Computed values

HfTaNi₆ in P-6m2, (11-20) biaxial strain, ε_∥ = +2%, ε_⊥ = 0 by DFT (PBEsol) => density of states within about 0.2 eV of the Fermi energy 0.472 states/eV per atom, E(ε) − E(0) 14.56 meV per atom, ⟨σ_∥⟩ (tension positive) 9.455 GPa
Zr₂SnO₃ in P-6m2 by PW91 => density of states within about 0.2 eV of the Fermi energy 0.524 states/eV per atom
Pd₄GeTi in P-6m2, pressure: 9 GPa by DFT (PBEsol) => density of states within about 0.2 eV of the Fermi energy 0.699 states/eV per atom
CdSnS₂ in P4/nmm, pressure: 2 GPa by optB88-vdW => density of states within about 0.2 eV of the Fermi energy 0.163 states/eV per atom
ordered Ge₀.₁₂₅Si₀.₈₇₅ in R3 by r2SCAN meta-GGA (remark: doubtful) => density of states within about 0.2 eV of the Fermi energy 0.075 states/eV per atom
MnFeCo₆ in P4/mmm, (110) biaxial strain, ε_∥ = +1.6%, ε_⊥ = 0 by DFT (PBE) (remark: doubtful) => density of states within about 0.2 eV of the Fermi energy 1.181 states/eV per atom, spin polarization near E_F -59.90 %, maximum local spin moment 2.631 Bohr magnetons
Ti₅TaC₄ in P3m1 by r2SCAN+rVV10 => density of states within about 0.2 eV of the Fermi energy 0.332 states/eV per atom, spin polarization near E_F 17.43 %, maximum local spin moment 0.413 Bohr magnetons
K2CuFeH6 in P4/mmm by DFT (PBEsol) => density of states within about 0.2 eV of the Fermi energy 0.445 states/eV per atom, spin polarization near E_F -78.76 %, maximum local spin moment 1.778 Bohr magnetons
Janus PtSSe in P3m1 by PBE+D3(BJ) (remark: doubtful) => density of states within about 0.2 eV of the Fermi energy 0.148 states/eV per atom
α-aluminium by DFT (PBEsol) => density of states within about 0.2 eV of the Fermi energy 0.409 states/eV per atom, average Fermi velocity 14.48 10⁵ m/s, Voigt–Reuss–Hill shear modulus 42.43 GPa, aggregate Young's modulus Y (VRH) 110.3 GPa, Poisson's ratio (Voigt–Reuss–Hill average) 0.300, polycrystalline longitudinal sound velocity 7.296 km s⁻¹; vs lab value: shear modulus = 27 GPa (291 K), Young's modulus = 69 GPa (293 K), Poisson's ratio = 0.33 (cast), longitudinal speed of sound = 6300 m/s (mean value)
Li₂TiMoO₆ in P4/mmm by AM05 (remark: doubtful) => density of states within about 0.2 eV of the Fermi energy 0.068 states/eV per atom
AuInSi in I4mm, at the lattice parameters of CuInSi by r2SCAN+rVV10 => density of states within about 0.2 eV of the Fermi energy 0.349 states/eV per atom, average Fermi velocity 11.97 10⁵ m/s